First-principles data

At the v2-sregTM level, the (010) surface of CaMg2Ir [Cmcm] (10.2 Å film) (remark: doubtful) shows a DOS within ~0.2 eV of EF of 0.508 states/eV per atom.

At the PBEsol level, In5NP2As2 [Cm] shows a Voigt–Reuss–Hill shear modulus of 30.60 GPa, a Young's modulus (Voigt–Reuss–Hill average) of 79.96 GPa, a νH of 0.307, a Vickers hardness HV from an empirical formula of 4.620 GPa, a speed of sound (longitudinal, polycrystalline) of 4.454 km s⁻¹ and a polycrystalline transverse sound velocity of 2.352 km s⁻¹.

According to PBEsol, Pb substituting for Mn in MnCo2Al [Fm-3m] (12.5% Pb) has a DOS within ~0.4 eV of EF of 0.639 states/eV per atom, a spin polarization around the Fermi energy of 61.40 %, a total spin moment ms of the cell of 29.05 Bohr magnetons and a largest local magnetic moment (spin contribution) of 2.761 Bohr magnetons.

According to PBEsol, Ag substituting for Rh in RhCu2 [P-3m1] (1 in 9) has a DOS within ~0.4 eV of EF of 0.710 states/eV per atom.

According to LAK, Al8AsP3Sb4 [R-3m] has a calculated bandgap of 0.00 eV.

According to PBEsol, the (11-20) surface of BaSc2S3 [P-3m1] (thickness t = 3.8 Å) has a vacuum work function of 2.37 eV.

At the SCAN+rVV10 level, the (110) surface of LaNbO4 (lanthanum niobate) [Cmc2_1] (thickness t = 7.6 Å) (remark: doubtful: it includes the strain energy of another functional's geometry) shows a surface energy per unit area of 1.09 J/m2.

At the LDA level, Ta6W2SeSTe14 [Pm] (remark: doubtful: it includes the strain energy of another functional's geometry) shows an E_form of -0.27 eV per atom.

According to r2SCAN, V(B)⁰ in Ga4BAs5 [R3m] (40 atoms per supercell) has an average displacement of first-nearest-neighbor atoms away from the defect site of 0.005 Å and a maximum host-atom displacement Δr_max of 0.573 Å.

According to LDA, Zr(i)⁰ in Zr2S3 [P-31c] (40 atoms per supercell) has a DOS within ~0.4 eV of EF of 0.549 states/eV per atom.

According to r2SCAN, TaMo7N8 [Cm] has a DOS within ~0.4 eV of EF of 0.398 states/eV per atom.

At the r²SCAN+SOC level, Ba2Cu6P3 [P-62m] shows a DOS within ~0.4 eV of EF of 0.226 states/eV per atom.

According to PBEsol, Mg4HfZr3Ni8 [I4/mmm] has an E_form of -0.27 eV per atom.

At the PBEsol level, Br(O) (site 1 of 2) in scandium aluminate perovskite (1 in every 24 substituted) (remark: doubtful: the cell, or its vacuum, may be too small for this result) shows a largest local magnetic moment (spin contribution) of 0.280 Bohr magnetons.

At the GAM level, Ca4Ag2ZnGa [R-3m] (remark: doubtful: it includes the strain energy of another functional's geometry) shows an E_form of -0.13 eV per atom.

According to B3PW91, a neutral As vacancy (site 4 of 8) in GaAl3As4 [P3m1] (64-atom cell) (remark: doubtful) has a total spin moment ms of the cell of 0.500 Bohr magnetons and a largest local magnetic moment (spin contribution) of 0.046 Bohr magnetons.